Simulation summary

Q: What does PET-MAD-S 1.6 (machine-learned potential) give for Ti3NiS6 (R-3) (+0.8% biaxial strain in the (0001) plane)?
A: The energy relative to the unstrained cell is 1.192 meV/atom and the mean in-plane stress, positive in tension is 1.393 GPa.

Task: estimate the EAM (force field) result for Ta2W5 (C2/m) (+2% biaxial strain in the (001) plane).
Answer: energy relative to the unstrained cell 17.94 meV/atom and mean in-plane stress, positive in tension 8.566 GPa

Task: estimate the PET-OMat-S (machine-learned potential) result for Ta2TiSi3C6 (P3m1) ((11-20) in-plane biaxial strain of +1%).
Answer: energy relative to the unstrained cell 2.953 meV/atom and mean in-plane stress, positive in tension 3.878 GPa

Task: estimate the DFT-r2SCAN result for A15 Nb3Sn ((001) in-plane biaxial strain of +2%) (remark: doubtful).
Answer: energy relative to the unstrained cell 5.198 meV/atom

Task: estimate the PET-OMat-S (machine-learned potential) result for Nb4Al3 (I4/mmm) ((001) in-plane biaxial strain of +3%, no out-of-plane cell relaxation).
Answer: energy relative to the unstrained cell 28.53 meV/atom and mean in-plane stress, positive in tension 8.139 GPa

Task: estimate the SevenNet-0 (machine-learned potential) result for Ti4Al3 (P6/mmm) (uniaxial [11-20] strain of +2%).
Answer: energy relative to the unstrained cell 1.765 meV/atom and uniaxial stress, positive in tension 1.684 GPa

Task: estimate the PET-MAD-S 1.6 (machine-learned potential) result for Li2CaAg2As2 (R-3m) (+0.75% uniaxial strain along [0001]).
Answer: energy relative to the unstrained cell 0.238 meV/atom and uniaxial stress, positive in tension 0.570 GPa

Q: What does MACE-MPA-0 (machine-learned potential) give for FeSi-type RuSi ((111) in-plane biaxial strain of +1.5%)?
A: The energy relative to the unstrained cell is 7.594 meV/atom and the mean in-plane stress, positive in tension is 5.877 GPa.

Task: estimate the optPBE-vdW result for Sn5S2SeTe2 (R-3m) ((0001) in-plane biaxial strain of +1.6%).
Answer: energy relative to the unstrained cell 3.149 meV/atom and mean in-plane stress, positive in tension 1.086 GPa

Q: What does MACE-MPA-0 (machine-learned potential) give for Fe3B (Pnma) (uniaxial [001] strain of +1%)?
A: The energy relative to the unstrained cell is 0.656 meV/atom and the uniaxial stress, positive in tension is 2.145 GPa.

Q: What does DFT-PBEsol give for Pb2Mg6Se4Te3S (Fmm2) ((001) in-plane biaxial strain of -3%, no out-of-plane cell relaxation)?
A: The energy relative to the unstrained cell is 14.26 meV/atom and the mean in-plane stress, positive in tension is -2.591 GPa.

Task: estimate the PET-OMat-S (machine-learned potential) result for U2OsC2 (I4/mmm) (+3.6% biaxial strain in the (001) plane, other dimensions held).
Answer: energy relative to the unstrained cell 49.05 meV/atom and mean in-plane stress, positive in tension 13.59 GPa